Within HISS, interstitial H in amorphous InGaZnO4 (cooled at 270 K/ps) (remark: a learned potential made the glass; leaves out levels buried in the valence band) is found to have a SD over sites of the filled KS level of H, q = -1 of 0.24 eV.